DFT results

Within RPBE//rev-vdW-DF2, dissociation of adsorbed CH3C(CH2)NCH into CH2C(CH2)NCH* and H* on Si-terminated CoSi2(111) (remark: not checked against measurements) is found to have an energy of reaction with all species adsorbed separately of 0.43 eV.

Within PBE0-D3(BJ)//ωB97X-D3(BJ), gaseous MoCl3Br2 (name: dibromotrichloromolybdenum) (remark: not checked against measurements; a ground state's spin is unsure) is found to have an adiabatic ionization energy (AIE) of 8.97 eV.

Within r2SCAN with half a core hole, an O atom (neighbours Ga at 1.90 Å (which has 3 O), Ga at 1.90 Å (4 O), Zn at 2.01 Å (4 O); 2.37 Å from the defect) at an O vacancy (charge 0; the missing O was bonded to 1 Ga and 3 Zn; nearest metals Zn at 2.1 Å, Zn at 2.1 Å, Zn at 2.5 Å, Ga at 2.6 Å and Ga at 3.1 Å) in amorphous In-Ga-Zn oxide (In:Ga:Zn = 1:3:6) (1 eV broadening, energy scale calibrated to ZnO's measured peak) (remark: such values missed their lab check; a learned potential made the glass) is found to have an O K-edge absorption onset at a cross section of 0.25 Mb of 532.26 eV, an E_centroid (O K-edge XAS, 528–548 eV) of 538.75 eV, a 1st peak energy in O K-XANES (of 2 peaks) of 535.4 eV and a photon energy of O K-edge absorption peak 2 of 2 of 543.6 eV.

an extra Mg atom in densified amorphous SiO2 (charge +1, Fermi level at mid-gap, mean over cells' lowest sites) was studied in r2SCAN+rVV10 on r2SCAN geometries (remark: not checked against measurements; the glass is a bond-switching model; charge or spin leaves the guest in some cells), where its insertion energy relative to bulk Mg equals 0.37 eV and its solution energy relative to a free magnesium atom equals -1.45 eV.

Within r2SCAN meta-GGA, an O atom (bonded to 2 In and 2 Zn; 3.81 Å from the defect) at an O vacancy (charge +2; the missing O was bonded to 2 In and 2 Zn; nearest metals Zn at 1.8 Å, Zn at 2.4 Å, In at 2.6 Å, Zn at 2.6 Å and In at 2.7 Å) in amorphous ternary oxide containing indium and zinc in a mole ratio of 1 to 3 (remark: such values missed their lab check; a learned potential made the glass) is found to have a ¹⁷O C_Q of 2.27 MHz and an EFG asymmetry parameter η of 0.41.

Within LAK on r2SCAN geometries, an O atom (bonded to 3 In and 1 Ga; 3.54 Å from the defect) at interstitial H (charge -1; as H on metal; nearest metals Ga at 1.6 Å, Ga at 2.0 Å, Ga at 2.8 Å, In at 3.2 Å and In at 3.2 Å) in amorphous ternary oxide containing indium and gallium in a mole ratio of 1 to 1 (remark: such values missed their lab check; a learned potential made the glass; usually not the lowest form at this charge) is found to have a ¹⁷O C_Q of -2.21 MHz.

Within transition-state theory on optB88-vdW//r2SCAN+rVV10, the reaction Mo(CO)6 → Mo(CO)5* + CO* at a full inhibitor layer of 2,2,6,6-tetramethyl-3,5-heptanedione (enol) (bound by Hthd → C11H19O2* + ½ H2; 1.3 per nm²) on bare W(110) slab (1.48 nm² supercell, gas pressure 10 Pa) (remark: not checked against measurements; from a constrained structure, not a true saddle; the rate leaves out the wait in a deeper state, so may be far too fast; the top may be a constrained point on the way into the layer; with estimated vibrations) is found to have a log10 of the reverse rate constant in s⁻¹ at 250 °C of -21.6 and a log10 of the probability of reaction per gas-surface collision at 250 °C of -13.2.

the reaction Mo(OH)2(g) → Mo(OH)(g) + OH(g) was studied in r2SCAN-D4//ωB97X-D3(BJ) (remark: not checked against measurements), where its BDE(0 K) equals 4.19 eV.

Within ωB97X-D3(BJ), gaseous SiBr(NMe2)2⁺ (singlet, cation of: bromobis(dimethylamido)silicon) is found to have a Si Hirshfeld charge of 0.58 e, a Br Hirshfeld charge of 0.09 e and a net Hirshfeld charge of each dimethylamido group of 0.16 e.

the reaction Te(SH)2(g) → Te(SH)(g) + SH(g) was studied in ωB97M-V//ωB97X-D3(BJ) (remark: not checked against measurements), where its BDE(0 K) equals 2.15 eV.

The reaction B(CH3)3(g) → B(CH3)2* + CH3* (dissociative adsorption) at two neighbouring top atoms (bare Si and bare Si) on 4H-SiC(0001) that is otherwise covered with H (0.98 nm² slab cell) was studied in rev-vdW-DF2//r2SCAN+rVV10 (remark: r2SCAN+rVV10 missed its lab check on barriers; a spin crossing wasn't calculated), where its activation energy with respect to the adsorbed reactant equals 0.13 eV, its reverse barrier equals 1.82 eV and its overall reaction barrier, maximum energy rise from any state to a subsequent state equals 0.13 eV.

Within ωB97X-D3(BJ), gaseous AlH(iPr) (name: hydrido(isopropyl)aluminium) is found to have a vibrational zero-point energy of 2.685 eV.

Within harmonic transition-state theory on rev-vdW-DF2, the reaction Mo(N(CH3)2)* → Mo(CH3NCH2)* + H* on Si-terminated hexagonal MoSi2(10-11) (remark: this method missed its lab check on barriers; the surface itself rearranges; the barrier may be too low, as DFT didn't follow the whole path) is found to have a lg(k_fwd/s⁻¹) at 200 °C of 6.3, a lg(k_fwd/s⁻¹) at 300 °C of 7.4, a lg(k_fwd/s⁻¹) at 400 °C of 8.1 and a 300 °C reverse rate constant per site at unit coverages, log10(k/s⁻¹) of 8.9.

thermal ALD of Mo on Mo(110) from MoCl4, then O2 (doses: 10 Pa for 2 s then 100 Pa for 10 s, with 5 s purges) was studied in a mean-field microkinetic model on RPBE//rev-vdW-DF2 (worse than guessing on published processes) (remark: this model missed its lab check; saturation is unsure, as dense layers rebuild the surface; no growth of Mo, with solid Mo4O11 favoured; that may be false, as this functional puts deposition too far uphill), where its net Mo atom uptake per ALD cycle at 100 °C equals 0.00 atoms/nm², its net Mo atom uptake per ALD cycle at 200 °C equals 0.00 atoms/nm² and its net Mo atom uptake per ALD cycle at 300 °C equals 0.00 atoms/nm².

Within HSE06 hybrid DFT, a copper atom occupying a gallium lattice site in beta-Ga2O3 (C2/m, monoclinic) (charge 0, spin 1, on the Ga site with 6 O at a mean 2.00 Å, about Cs symmetry, nucleus: Ga with 6 O at 1.94 to 2.08 Å, 3.07 Å from the atom with the most spin, mean of 2 alike) (remark: the isotropic part lacks core polarization) is found to have an isotropic hyperfine parameter a(⁶⁹Ga) of -13.9 MHz and a b(⁶⁹Ga) (axial hf term, A∥ = a + 2b) of 0.28 MHz.

the reaction [Si(OH)4] + C2H6O2 ⇌ [Si(C2H5O2)(OH)3] + H2O in aqueous solution (ligand, in any protonation state: ethylene glycol) was studied in PBE0-D3(BJ)/SMD//B3LYP-D4 with no outer waters (remark: not checked against measurements, and ωB97M-V/SMD's mean absolute error on binding constants is 8.1 log units), where its log10 equilibrium constant (25 °C) equals -1.8.

dissociative electron ionisation of an isolated CF3OCF=CF2 molecule into F⁺, neutral CF2OCFCF2 and 2 outgoing electrons (parent molecule: perfluoro(methyl vinyl ether)) was studied in CCSD(T)//ωB97X-D3(BJ), where its 0 K thermochemical threshold energy equals 22.79 eV.

Within PBE0-D3(BJ)//ωB97X-D3(BJ), the gas-phase ion-pair formation e⁻ + BMe3(PH3) → BMe2(PH3)⁺ + CH3⁻ + e⁻ (remark: not checked against measurements) is found to have a 0 K thermochemical threshold energy of 9.10 eV.

Within HSE06 hybrid DFT, a silicon atom occupying a lanthanum lattice site in cubic La2O3 (Ia-3, cubic) (at the 24d position, 6 × O at ⟨d⟩ = 2.45 Å) (remark: this charge state isn't settled) is found to have a d_min(Si–O), q = +1 of 1.67 Å, a distance of the Si atom from the lattice site, charge +1 of 0.38 Å, a d_min(Si–O), q = -1 of 1.75 Å and a distance of the Si atom from the lattice site, charge -1 of 0.75 Å.

Intact adsorbed GaMe3 on amorphous HfO2 surface at a coverage of 6.7 OH per nm² (adsorbed at an areal density of 0.84/nm²) was studied in r2SCAN on r2SCAN+rVV10 geometries (remark: one small patch, and a learned potential made the glass), where its adsorbate-induced vacuum level shift relative to the adsorbate-free surface equals 0.59 eV.

Within binary-encounter-Bethe (BEB) theory on Hartree-Fock orbitals with an ωB97M-V threshold, gaseous SiMeF2 (name: difluoro(methyl)silicon) (remark: not checked against measurements) is found to have a σ_ion (total, electron impact, 10 eV) of 0.121 Å², a σ_ion (total, electron impact, 12 eV) of 0.321 Å², a σ_ion (total, electron impact, 15 eV) of 0.617 Å², a σ_ion (total, electron impact, 20 eV) of 1.71 Å², a σ_ion (total, electron impact, 30 eV) of 4.03 Å² and a σ_ion (total, electron impact, 50 eV) of 6.25 Å².

Within HSE06 hybrid DFT, the tin–vacancy complex (Sn_{In}–V_{In}) in bixbyite In2O3 (charge -1, spin 1/2, on the In site with 6 O at a mean 2.18 Å and the In site with 6 O at a mean 2.19 Å, about C1 symmetry, nucleus: In with 6 O at 2.12 to 2.23 Å, 4.7 Å from the atom with the most spin) (remark: this charge is never the stable one; the sign means little, as η is near 1) is found to have an e²Qq/h of ¹¹⁵In of -112 MHz and an EFG asymmetry parameter η of 0.93.

The nitrogen–nitrogen complex (N_{O}–N_{O}) in InGaZnO4 (P2/m, monoclinic) (Ga/Zn row ordering, q = +2, point group C1) was studied in PBEsol at r2SCAN's lattice (remark: the ground state's spin is unsure), where its N–N bond length at the defect equals 1.294 Å.

Within DFT (PBEsol), adsorbed atomic S on the (111) surface of Ni (Fm-3m, cubic) (surface: unreconstructed (557), step type: A, terrace width: 12.0 Å, step length per S: 7.3 Å, site: fcc hollow at step, coordination: 1 Ni (edge) + 2 Ni (terrace)) is found to have a local magnetic moment on S of 0.0 Bohr magnetons.

gaseous SnEt4 (name: tetraethyltin) was studied in binary-encounter-Bethe (BEB) theory on Hartree-Fock orbitals with an ωB97M-V threshold (remark: not checked against measurements), where its maximum total EI cross section equals 27.1 Å² and its electron energy at the ionization cross section maximum equals 70 eV.

An O atom (of a hydroxyl; neighbours Zn at 1.98 Å (which has 3 O), Zn at 2.05 Å (5 O), Ga at 2.26 Å (4 O); H at 1.033 Å; 1.03 Å from the defect) at interstitial H (charge -1; as a hydroxyl; nearest metals Zn at 2.3 Å, Zn at 2.4 Å, Ga at 2.6 Å, Ga at 2.6 Å and Ga at 2.9 Å) in amorphous ternary oxide containing gallium and zinc in a mole ratio of 1 to 2 was studied in LAK ΔSCF on r2SCAN geometries (remark: a learned potential made the glass; metals trap two of the electrons, and in HSE06 such forms are almost never as stable as charge +1; without the cell's charged background, about 0.2 eV higher per unit of positive charge), where its O 1s XPS binding energy shift vs. the mean over O atoms in the defect-free film equals 0.09 eV.

Within transition-state theory on ωB97M(2)//PBE0-D3(BJ), the gas-phase reaction ZnH(NEtMe) → ZnH(NHMe) + C2H4 (remark: not checked against measurements) is found to have a log10 of the high-pressure-limit rate constant in s⁻¹ at 200 °C of -17.0, a log10 of the high-pressure-limit rate constant in s⁻¹ at 300 °C of -11.7 and a log10 of the high-pressure-limit rate constant in s⁻¹ at 400 °C of -7.9.

Within DFT (PBEsol), the band of the Mo-Cl stretch of Cl bonded to Mo (mixed with the skeletal bend at Mo bonded to C, Cl and two O; one mode per cell) at the reacting site after the step C-H* + MoO2Cl2 → C-MoO2Cl* + HCl on diamond(111), with one H on each top C atom (0.9 nm² cell) (remark: not checked against measurements; the product may have lower forms) is found to have an infrared band strength per cell for out-of-plane polarisation of 11 km/mol.

An O atom (bonded to 3 In and 1 Zn; 3.86 Å from the defect) at interstitial H (charge +1; as a hydroxyl; nearest metals Zn at 2.5 Å, In at 2.6 Å, In at 2.6 Å, Zn at 2.6 Å and Zn at 2.9 Å) in amorphous ternary oxide containing indium and zinc in a mole ratio of 1 to 1 was studied in r2SCAN meta-GGA (remark: not checked against measurements; a learned potential made the glass; includes a lasting rearrangement of the glass; without the cell's charged background, about 0.2 eV higher per unit of positive charge; with the core hole its sign may differ), where its initial-state O 1s core-level binding energy shift relative to the O average in the defect-free film equals -0.13 eV and its ΔEB(O 1s, initial state) with respect to the same site in the defect-free cell equals 0.04 eV.

interstitial hydrogen in amorphous indium gallium zinc oxide (In:Ga:Zn = 1:1:4) (q = +1, hydroxyl, d(O–Ga) = 1.92 Å, d(O–Zn) = 2.00 Å, d(O–In) = 2.35 Å, d(H···O) = 1.69 Å to the next O) was studied in r2SCAN meta-GGA (remark: a learned potential made the glass; this method's wavenumbers just missed their lab check), where its O-H stretching mode frequency (harmonic) equals 2921 cm^-1, its O–H bond length equals 1.008 Å and its H Bader charge equals 0.63 e.

Within r2SCAN+rVV10, AlMeCl2 adsorbed on bare NiSi(010), in the setting Pnma, whose b is the shortest axis (coverage 0.89 per nm², intact) (remark: the thin slab distorts; the surface is metastable, as it has a lower form; at best metastable, as a reacted form is lower in r2SCAN+rVV10) is found to have a total Bader charge summed over the adsorbate atoms, net of nuclear charge of -0.06 e and a work function change upon adsorption of -0.08 eV.

L10 TiAl(111) with a flat, clean surface (primitive surface cell) was studied in r2SCAN meta-GGA, where its percentage change in the first interlayer spacing on relaxation equals -0.3 %.